Computed values

CCSD(T)//ωB97X-D3(BJ) predicts that the gas-phase electron–SiF2 collision process yielding the SiF⁺ fragment ion, a neutral F atom and 2 free electrons (remark: not checked against measurements) has a thermodynamic threshold (T = 0 K) of 13.98 eV.
ωB97M-V//ωB97X-D3(BJ) predicts that the gas-phase dissociative ionization e⁻ + SnF(OH)2 → SnF(OH)⁺ + OH + 2 e⁻ (remark: not checked against measurements) has a thermodynamic threshold (T = 0 K) of 11.87 eV.
PBE0-D3(BJ)//ωB97X-D3(BJ) gives the gas-phase dissociative ionization e⁻ + AlH(NMe2)2 → Al(NMe2)2 + H⁺ + 2 e⁻ (remark: not checked against measurements) a thermodynamic threshold (T = 0 K) of 17.14 eV.
CCSD(T)//ωB97X-D3(BJ) gives gas-phase dissociative attachment (e + Ir(CO)(PF3) → CO + Ir(PF3)⁻) (remark: not checked against measurements; includes a large, rough spin-orbit shift; a ground state's spin is unsure) a thermodynamic threshold (T = 0 K) of 0.44 eV.
r2SCAN-D4//ωB97X-D3(BJ) predicts that the gas-phase dissociative ionization e⁻ + BaMe → Ba + CH3⁺ + 2 e⁻ (remark: not checked against measurements) has a thermodynamic threshold (T = 0 K) of 12.19 eV.
B2GP-PLYP-D3(BJ)//ωB97X-D3(BJ) gives the gas-phase dissociative electron attachment e⁻ + CuCp(PF3) → Cu(PF3)⁻ + Cp (remark: not checked against measurements) a thermodynamic threshold (T = 0 K) of 2.81 eV.
CCSD(T)//ωB97X-D3(BJ) gives the electron-attachment-induced fragmentation of vapor-phase IrHF into IrF⁻ and neutral H (remark: not checked against measurements; a ground state's spin is unsure) a thermodynamic threshold (T = 0 K) of 1.03 eV.
r2SCAN-D4//ωB97X-D3(BJ) gives the gas-phase dissociative electron attachment e⁻ + HfMe(NMe2)2 → Hf(NMe2)2 + CH3⁻ (remark: not checked against measurements) a thermodynamic threshold (T = 0 K) of 3.31 eV.
PBE0-D3(BJ)//ωB97X-D3(BJ) predicts that gas-phase dissociative attachment (e + YH2(OH) → OH + YH2⁻) (remark: not checked against measurements) has a thermodynamic threshold (T = 0 K) of 4.66 eV.
PBE0-D3(BJ)//ωB97X-D3(BJ) predicts that the gas-phase dissociative electron attachment e⁻ + AlCl(NMe2)2 → AlCl(NMe2) + NMe2⁻ (remark: not checked against measurements) has a thermodynamic threshold (T = 0 K) of 3.27 eV.
r2SCAN-D4//ωB97X-D3(BJ) predicts that the gas-phase ion-pair formation e⁻ + GeH3(SMe) → GeH2(SMe)⁺ + H⁻ + e⁻ (remark: not checked against measurements) has a thermodynamic threshold (T = 0 K) of 9.70 eV.
PBE0-D3(BJ)//ωB97X-D3(BJ) gives the gas-phase dissociative ionization e⁻ + SnEt2Cl2 → SnEtCl2 + C2H5⁺ + 2 e⁻ (remark: not checked against measurements) a thermodynamic threshold (T = 0 K) of 10.73 eV.
r2SCAN-D4//ωB97X-D3(BJ) predicts that the gas-phase dissociative electron attachment e⁻ + GaMe(vinyl) → Ga(vinyl)⁻ + CH3 (remark: not checked against measurements) has a thermodynamic threshold (T = 0 K) of 1.12 eV.
PBE0-D3(BJ)//ωB97X-D3(BJ) gives electron attachment to an isolated V(CF3)Cl3 molecule with dissociation into neutral VCl3 and the CF3⁻ anion (remark: not checked against measurements) a thermodynamic threshold (T = 0 K) of -0.03 eV.
B2GP-PLYP-D3(BJ)//ωB97X-D3(BJ) predicts that the gas-phase dissociative electron attachment e⁻ + Fe(CO)4(NCMe) → Fe(CO)3(NCMe)⁻ + CO (NCMe: acetonitrile) (remark: not checked against measurements; the double hybrid and the other functionals disagree; spin-contaminated) has a thermodynamic threshold (T = 0 K) of 2.53 eV.
r2SCAN-D4//ωB97X-D3(BJ) gives the gas-phase ion-pair formation e⁻ + CuCl(PMe3) → Cu(PMe3)⁺ + Cl⁻ + e⁻ (remark: not checked against measurements) a thermodynamic threshold (T = 0 K) of 6.94 eV.
CCSD(T)//ωB97X-D3(BJ) gives the gas-phase dissociative electron attachment e⁻ + GeMe3Br → GeMe3⁻ + Br (remark: not checked against measurements) a thermodynamic threshold (T = 0 K) of 2.62 eV.
ωB97M-V//ωB97X-D3(BJ) gives the dissociative attachment process e + TaOBr → O⁻ + TaBr in the gas phase (remark: not checked against measurements; a ground state's spin is unsure) a thermodynamic threshold (T = 0 K) of 6.26 eV.
r2SCAN-D4//ωB97X-D3(BJ) gives the gas-phase dissociative electron attachment e⁻ + MgCl(OiPr) → Mg(OiPr) + Cl⁻ (remark: not checked against measurements) a thermodynamic threshold (T = 0 K) of 1.14 eV.
PBE0-D3(BJ)//ωB97X-D3(BJ) predicts that the gas-phase dissociative electron attachment e⁻ + ScCl2(OEt) → ScCl(OEt) + Cl⁻ (remark: not checked against measurements) has a thermodynamic threshold (T = 0 K) of 1.67 eV.
r2SCAN-D4//ωB97X-D3(BJ) predicts that the gas-phase dipolar dissociation e⁻ + HfCl4(OH2) → HfCl4⁻ + H2O⁺ + e⁻ (remark: not checked against measurements) has a thermodynamic threshold (T = 0 K) of 11.85 eV.
r2SCAN-D4//ωB97X-D3(BJ) gives the electron-induced heterolytic cleavage SOBr → SBr⁺ + O⁻ in the gas phase (remark: not checked against measurements) a thermodynamic threshold (T = 0 K) of 12.66 eV.
B2GP-PLYP-D3(BJ)//ωB97X-D3(BJ) predicts that the gas-phase ion-pair formation e⁻ + ScH(vinyl)2 → ScH(vinyl)⁺ + C2H3⁻ + e⁻ (remark: not checked against measurements) has a thermodynamic threshold (T = 0 K) of 9.10 eV.
r2SCAN-D4//ωB97X-D3(BJ) predicts that the gas-phase electron-impact dissociative ionization TeCl + e⁻ → Te⁺ + Cl + 2e⁻ (remark: not checked against measurements) has a thermodynamic threshold (T = 0 K) of 11.75 eV.